First-principles data

1. VRuAg₂ [P4/nmm, #129], neutral Ru-on-Ag antisite (Ru_Ag) (next to 8 Ag and 4 Ru), 32-atom supercell, elemental reference states: DFT (PBEsol) E_form 1.2 eV
2. GaAl₅P₄As₂ [P3m1, #156], neutral Ga-on-P antisite (Ga_P) (site 1 of 4), 36-atom supercell, elemental reference states: DFT (PBEsol) E_form 3.5 eV
3. Ba₆Au₂Al(100) slab [Fmmm, #69], 8.5 Å thick: DFT (PBEsol) E_surf 0.4 J/m²
4. HfPd₃(0001) slab [R3̄m, #166], 18.3 Å thick: r2SCAN meta-GGA (remark: doubtful) work function Φ 4.8 eV